DFT results

When GaAl2As2Sb (I-4m2) is calculated with DFT (PBEsol), the bulk elastic modulus is 64 GPa.
We ran PET-OMAD-S (machine-learned potential) on Mg3STe2 (Imm2) and found that its bulk elastic modulus is 40 GPa.
When Sr2AgAuCu2Si4 (C222) is calculated with DFT (PBEsol), the bulk elastic modulus is 93 GPa.
We ran PET-MAD-S 1.6 (machine-learned potential) on BaMg2AuZn (I4mm) and found that its bulk elastic modulus is 40 GPa.
When Y2Sc2O (P4/mmm) is calculated with MACE-MPA-0 (machine-learned potential), the bulk elastic modulus is 75 GPa.
When BaSbAs (P2_1/m) is calculated with DFT (PBEsol), the bulk elastic modulus is 25 GPa.
When AuAgCl6 (R-3) is calculated with DFT (PBEsol), the bulk elastic modulus is 18 GPa.
We ran r2SCAN meta-GGA on Sr2CuO3 (Immm) and found that its bulk elastic modulus is 108 GPa.